With DFT (r2SCAN), we obtain for substitutional Ti on the Al site in tetragonal zirconium trialuminide (Al3Zr) (I4/mmm) (the 4d Al site, D023 structure) a ΔV_rel, 200-site supercell of 3.7 Å3, a shortest defect–Al distance of 2.83 Å and a QTAIM charge of the Ti defect atom of 0.88 e.
Calculations on one impact of a neutral 15 eV Ar atom on bare Si(100)-p(2×2) surface with asymmetric dimers (incident along the normal, aimed at a point 0.1 Å from the middle of the widest gap between the top atoms, on a line that passes 2.00 Å from Si 1.4 Å below the top and 0.10 Å from Si 2.7 Å below the top, slab at 0 K) with r²SCAN molecular dynamics (remark: not checked against measurements; one trajectory, not a mean) yield a KE of reflected Ar of 0.47 eV, a scattered Ar energy normalized to its incident energy of 3.1 %, an outgoing angle of the reflected argon atom with respect to the surface normal of 11 ° and a deflection angle of the reflected Ar from its incoming direction of 169 °.
With ωB97M(2)//PBE0-D3(BJ), we obtain for the gas-phase reaction Al(C2H5)2Cp → Al(C2H5)Cp + C2H5 (remark: not checked against measurements) a molar enthalpy of reaction at 298 K of 306.0 kJ/mol.
With optB88-vdW//rev-vdW-DF2, we obtain for COOH(a) → COH(a) + O(a) on the Mo(111) facet (remark: the same calculation in rev-vdW-DF2 missed its lab check) an activation barrier relative to the adsorbed reactant of 0.98 eV.
With r²SCAN+rVV10, we obtain for an unsupported 8-cation-layer (011) slab cleaved from ferroelectric o-HfO2 (Pca21) (polar axis c, with 1 × (O replaced by 2 Cl) on each face per 37 Å² cell) (remark: not checked against measurements; it may have no barrier to the lower form; only metastable) a cation interlayer distance d_1,2, counted from the positive polar face of 1.523 Å, a cation interlayer distance d_2,3, counted from the positive polar face of 1.928 Å, a cation interlayer distance d_3,4, counted from the positive polar face of 1.745 Å, a cation interlayer distance d_4,5, counted from the positive polar face of 1.829 Å, a cation interlayer distance d_5,6, counted from the positive polar face of 1.736 Å and a cation interlayer distance d_6,7, counted from the positive polar face of 2.020 Å.
With TASK, we obtain for an interstitial H atom near the interface of a GeO2 layer on Ge(001) (4.2 Å into the Ge from interface 1, bonded to 2 Ge at charge +1, bonded to 1 Ge at charge -1) (remark: one site in one model; its rebonding leaves an atom further out short of a bond; the same calculation in HSE06 missed its lab check) a defect effective U parameter centered on charge state 0 of 0.14 eV.
With DFT (r2SCAN), we obtain for an O atom (bonded to 1 In and 2 Ga; to 1 In and 3 Ga without the defect; 2.58 Å from the defect) at an O vacancy holding two H (charge +2; as one H on metal and a hydroxyl; the missing O was bonded to 1 In and 2 Ga; nearest metals Ga at 1.8 Å, Ga at 1.9 Å, In at 2.4 Å, Ga at 3.4 Å and In at 3.8 Å) in amorphous ternary oxide containing indium and gallium in a mole ratio of 1 to 1 (remark: such values missed their lab check; a learned potential made the glass) an oxygen-17 quadrupolar coupling C_Q of 3.88 MHz and an electric field gradient asymmetry parameter of 0.84.
With r²SCAN+rVV10, we obtain for a slab of GaN(0001) passivated with OH on ¾ of its uppermost Ga atoms and H2O on the remaining ¼, after one-for-one replacement of OH by Cl to a coverage of 8.6 Cl/nm² (1.05 nm² cell) (remark: a rebuilt layer, which a real surface needn't reach; the polar slab has an unscreened field; the starting surface has a lower form) an average Bader charge on added Cl atoms coordinated to 1 Ga of -0.59 e and a mean Cl-Ga bond distance for added Cl coordinated to 1 Ga of 2.163 Å.
Calculations on GaH⁻ formation from gaseous GaH(AsH3) by electron-induced dipolar dissociation with loss of AsH3⁺ with B2GP-PLYP-D3(BJ)//ωB97X-D3(BJ) (remark: not checked against measurements) yield a thermochemical reaction threshold ΔE(0 K) of 9.81 eV.
Calculations on H2O(a) → OH(a) + H(a) on the Cu(111) facet with optB88-vdW//rev-vdW-DF2 (remark: the same calculation in rev-vdW-DF2 missed its lab check) yield an activation barrier relative to the adsorbed reactant of 1.28 eV and a TS energy vs. gas-phase reactant of 0.96 eV.
Calculations on single Bi atom on freestanding 1T-HfSe2 monolayer with one Se vacancy in the top Se layer (where it lands from below) with r²SCAN+rVV10 yield a Bader effective charge of Bi, positive for electron loss of 0.28 e, a shortest bismuth–selenium distance of 2.65 Å and a shortest bismuth–hafnium distance of 3.12 Å.
Calculations on a surface O atom (bonded to Si, and to Hf of the adsorbate; 0.6 Å below the adsorbate-free surface's top heavy atom) beside reacted HfCp(NMe2)3 (turned into C11H24HfN3 (with H from the slab, on O)) on amorphous SiO2 with 4.1 OH per nm² (coverage 0.69 per nm²) with r²SCAN on r²SCAN+rVV10 geometries (remark: one small patch, and a learned potential made the glass; the surface is metastable, as it has a lower form; other products may be lower) yield a ground-state Bader charge of O of -1.50 e and a final-state Bader charge of O, including the core-hole charge of -0.85 e.
With harmonic transition-state theory on rev-vdW-DF2, we obtain for the surface reaction RhCl(PF3)2_ads → Rh(PF3)2_ads + Cl_ads on Rh(111) with 2.5 × 10¹⁴ cm⁻² of preadsorbed Cl (1.57 nm² cell) (remark: this method missed its lab check on clean surfaces' barriers; may be too fast, as any rise to the separated fragments isn't counted) a common logarithm of the reaction probability per surface collision from the gas phase at 300 °C, layer blocking not included of 0.0.
With B2GP-PLYP-D3(BJ)//ωB97X-D3(BJ), we obtain for the gas-phase ion-pair formation e⁻ + HfCl(NMe2) → HfCl⁺ + NMe2⁻ + e⁻ (remark: not checked against measurements; the spin-orbit correction may lower a closed shell slightly too much) a thermochemical reaction threshold ΔE(0 K) of 10.75 eV.
With DFT (r2SCAN), we obtain for B-doped 4H-SiC (P6₃mc, 1.0×10²¹ cm⁻³, 2.08% of C sites substituted) (periodic array of neutral dopants, site beside 4 Si (quasi-cubic), at the undoped r2SCAN lattice, site symmetry 3m, no spin-orbit coupling) (remark: not checked against measurements; another form is close in energy, and other methods may prefer it) a doping-induced valence band edge shift (aligned at the host cores) of 0.206 eV, a spectral weight retained by the valence band edge of 77 %, a B character at the top of the valence band of 10 %, a shift of the conduction band minimum on doping, referenced to the host atomic cores of 0.072 eV, a Bloch character retained by the conduction band edge of 99 % and a B-projected weight of the conduction-band edge of 0.5 %.
With r²SCAN+rVV10, we obtain for rutile TiO2 with 1 Al for Ti and 1 interstitial H in 8 formula units (lowest arrangement found, stress-free, space group P1) (remark: not checked against measurements) a normalised weight w_O at the valence band edge of 0.97, a Ti contribution to the conduction band minimum of 0.94 and an O contribution to the conduction band minimum of 0.06.
With DFT (r2SCAN), we obtain for substitutional Ta on the Al site in YAG (YAG) (Ia-3d) (on the 16a site with 6 O neighbours at a mean 1.92 Å) (remark: the spin is unsure) a no. of unpaired e⁻ (charge +2) of 0.0, a no. of unpaired e⁻ (charge +1) of 1, a no. of unpaired e⁻ (charge -1) of 1, a local magnetic moment on the Ta atom in charge state +1, within its PAW sphere of 0.72 Bohr magnetons and a local magnetic moment on the Ta atom in charge state -1, within its PAW sphere of 0.63 Bohr magnetons.
With r²SCAN+rVV10, we obtain for SiH2Cl2 on NH-terminated TiN(111), with 1 ML NH in the next-layer N sites (coverage 1.08 per nm², intact) (remark: an idealized termination) a deformation energy of the substrate of 0.01 eV, a deformation energy of the adsorbate of 0.00 eV, an adsorbate-surface interaction energy relative to the deformed fragments of -0.36 eV, a non-local dispersion part of the adsorption energy of -0.26 eV, a change in zero-point energy upon adsorption of 0.01 eV and a maximum adsorbate vibrational wavenumber (harmonic approximation) of 2275 cm-1.
Calculations on substitutional Mg on the Si site in beta-silicon nitride (P6_3/m) (neutral, 2 unpaired electrons, 1e20 defects/cm³) with r²SCAN + T-matrix and Boltzmann transport (remark: this method missed its lab check; leaves out scattering by the defect's spin or reorientation; this method makes the pure crystal's conductivity far too high; the force constants are rough; sensitive to a small gap between the defect's levels) yield a κL (⊥ c, 300 K) of 61.0 W/(m K) and a c-axis lattice thermal conductivity κL at 300 K of 109 W/(m K).
Calculations on the gas-phase dissociation LaCl3(AsH3) → LaCl2(AsH3) + Cl with r²SCAN-D4//ωB97X-D3(BJ) (remark: not checked against measurements) yield an energy required to break the bond at T = 0 K of 5.41 eV.
Calculations on a free-standing (100) film of 6 cation layers cut from non-polar orthorhombic (Pbcn) ZrO2 (indexed on a 5.0 × 5.6 × 5.2 Å cell, bare) with one-shot HSE06 on r²SCAN+rVV10 orbitals and geometries (remark: not checked against measurements; the Pbcn crystal isn't quite a minimum; it may have no barrier to the lower form; only metastable; the k-mesh can miss a band edge) yield an ionisation potential referenced to the higher of the two faces' vacuum levels of 7.82 eV, a depth of the valence band maximum below the lower of the two surface vacuum levels of 7.80 eV, a higher-vacuum-level-side electron affinity of 3.02 eV, an electron affinity relative to the lower of the film's two vacuum levels of 2.99 eV and a calculated energy gap (counting any surface states) of 4.80 eV.
Calculations on an O vacancy in monoclinic IGZO (InGaZnO4) (P2/m) (with its cations ordered, in its lowest form at each charge) with hybrid DFT (HSE06) (remark: not checked against measurements) yield a minimum eigenvalue of the elastic dipole tensor P(q = +2), electron chemical potential at the VBM (positive for a defect that expands the host) of 0.8 eV, a middle eigenvalue of the elastic dipole tensor, charge state +2, EF at the valence band maximum (positive for lattice expansion) of 6.6 eV and a maximum principal elastic dipole, charge +2, EF − E_VBM = 0 (positive for expansion) of 14.9 eV.
Calculations on gaseous GaMeF (name: fluoro(methyl)gallium) with binary-encounter-Bethe (BEB) theory on Hartree-Fock orbitals with an ωB97M-V threshold (remark: not checked against measurements) yield a maximum total electron-impact ionization cross section of 6.68 Å² and an E(σ_max) for electron-impact ionization of 88 eV.
With r²SCAN+rVV10, we obtain for Zn-Si co-doped wurtzite GaN with 8.33% Zn and 8.33% Si on the cation sites ((0001) film at 0% biaxial strain, one quasi-random Ga40Zn4Si4N48 cell) (remark: not checked against measurements) a lattice parameter a of 3.162 Å and a lattice constant c of 5.157 Å.
With r²SCAN+rVV10, we obtain for Pca2₁ ZrO2 with 12.5% Ga on cation sites and 6.25% F on anion sites (stress-free, one quasi-random Zr28Ga4O60F4 cell) a crystallographic density of 5.934 g/cm³ and an effective frequency of the polar phonons of 266 cm-1.
With hybrid DFT (HSE06), we obtain for substitutional I on the Ge site in tetragonal ordered Ge0.25Si0.75 (P-4m2) (an ordered alloy, with the pure elements as reservoirs) (remark: not checked against measurements) a formation energy with the Fermi level at midgap of 3.73 eV, a stable charge state q at midgap EF of 1 e, a formation energy at the VBM for charge state +2 of 2.98 eV, a formation energy at the VBM for charge state +1 of 3.27 eV and a formation energy at the VBM for charge state 0 of 4.09 eV.
Calculations on interstitial O in amorphous In-Ga-Zn oxide (In:Ga:Zn = 2:1:2) (at a site where it rests at charge 0 as a peroxide ion, with O bonded to Zn at 1.94 Å, Zn at 1.95 Å, and O bonded to Ga at 1.90 Å, Zn at 2.10 Å) with DFT (r2SCAN) (remark: a learned potential made the glass; not checked against measurements, and a related check on crystals missed; a single hole may be bound too weakly; one site in one model) yield a (-/0) defect level below the bottom of the conduction band of 0.13 eV, a (2-/-) defect level below the bottom of the conduction band of 0.79 eV, a (-/0) defect level above the top of the valence band of 1.03 eV and a (2-/-) defect level above the top of the valence band of 0.37 eV.
Calculations on gaseous MoF5Cl with PBE0-D3(BJ) yield a molecular dipole moment of 1.07 D, a highest occupied molecular orbital eigenvalue, ε_HOMO of -10.63 eV, a calculated HOMO-LUMO energy gap of 4.94 eV, a zero-point vibrational energy of 35.2 kJ/mol, a standard molar entropy at 298 K of 375 J/(mol K) and a harmonic wavenumber of the strongest infrared band of 737 cm-1.
With ωB97M-V//ωB97X-D3(BJ), we obtain for gaseous RhO(OH)2 (name: dihydroxooxorhodium) (remark: a ground state's spin is unsure) a weight of O-centered 2p orbitals in the relaxed anion's excess-electron orbital of 49 %, a weight of Rh-centered 4d orbitals in the relaxed anion's excess-electron orbital of 48 % and an RMS radius of the excess-electron orbital in the relaxed anion of 1.4 Å.
With r²SCAN with a full core hole, we obtain for an O atom (neighbours Ga at 1.84 Å (which has 4 O), Zn at 2.01 Å (4 O), In at 2.10 Å (5 O); 2.46 Å from the defect) at an O vacancy (charge +2; the missing O was bonded to 2 In and 1 Zn; nearest metals In at 2.2 Å, Zn at 2.4 Å, In at 2.4 Å, In at 3.1 Å and Zn at 3.2 Å) in amorphous In-Ga-Zn oxide (In:Ga:Zn = 2:1:1) (1 eV broadening, energy scale calibrated to ZnO's measured peak) (remark: not checked against measurements; a learned potential made the glass) an O K-edge σ_abs at peak 1 of 3 of 1.08 Mb, an oxygen K-edge photoabsorption cross section at peak 2 of 3 of 0.51 Mb and an O K-edge NEXAFS cross section at the 3rd of 3 maxima of 0.41 Mb.
Calculations on gaseous Ni(dmap)2 (name: bis(1-dimethylamino-2-propoxo)nickel) with ωB97M-V without VV10//ωB97X-D3(BJ) (remark: not checked against measurements) yield a static isotropic electronic polarizability α_iso of 25.8 Å3.
Calculations on an O atom (bonded to 2 Ga and 1 Zn at 1.82 to 2.00 Å) in amorphous InGaZnO_x (In/Ga/Zn molar ratio 1/4/1) (defect-free, quenched sample 1) with DFT (r2SCAN) (remark: such values missed their lab check; a learned potential made the glass) yield an oxygen-17 quadrupolar coupling C_Q of 5.08 MHz and an electric field gradient asymmetry parameter of 0.09.